Compound; Space group; Case; Method; Strain component in the direction normal to (112̄0) [%]
trigonal manganese zinc selenide MnZnSe₂; P3m1; (112̄0) plane strained biaxially by -1.6%; PBEsol; 1.861
hexagonal hafnium zirconium nitride HfZr₅N₆; P6̄m2; (112̄0) plane strained biaxially by +1.2%; PBE; -0.619
trigonal CoPdNi intermetallic; P3m1; (112̄0) plane strained biaxially by +3%; PBEsol; -1.880
trigonal Sn₅SiGe₆; P3m1; (112̄0) plane strained biaxially by +3%; PBEsol; -1.809
omega-phase Ti; -; (112̄0) plane strained biaxially by +0.8%; LDA; -0.634
Hf5ZrN6; P-6m2; -3.6% biaxial strain in the (11-20) plane; PBE; 2.125
hexagonal AlMoCo₆ intermetallic; P6̄m2; (112̄0) plane strained biaxially by +0.8%; PBE; -0.684
In2PSb; P3m1; +1% biaxial strain in the (11-20) plane; PBEsol; -0.778